First-principles data

* CoF2 (Pnma): r2SCAN+U electron effective mass 24.00 m₀